First-principles data

ZnIn2SnP4 (space group I-4) by r2SCAN+rVV10 => K_0 73 GPa
BaFe2O4 (space group Cmc21, orthorhombic) by r2SCAN+U => K_0 73 GPa